Calculated properties

La$_2$Fe$_2$Ni$_{15}$ (space group #166) by r²SCAN -> mass density 8.60 g cm⁻³, energy above the convex hull of competing phases 47 meV per atom, cohesion energy 4.71 eV atom⁻¹, D(E$_F$) 0.87 per eV per atom
B20-type MnGe by r²SCAN -> mass density 7.38 g cm⁻³, energy above the convex hull of competing phases 88 meV per atom, cohesion energy 3.62 eV atom⁻¹, D(E$_F$) 0.42 per eV per atom
Sc4InN3 (space group P63/mmc) by r²SCAN -> mass density 4.93 g cm⁻³, energy above the convex hull of competing phases -1 meV per atom, cohesion energy 5.89 eV atom⁻¹, D(E$_F$) 0.24 per eV per atom
Ni$_2$SiO$_4$ (space group #227) by r²SCAN+U -> mass density 5.32 g cm⁻³ [measured: density = 5.346 g/cm³ (spinel, from X-ray cell)]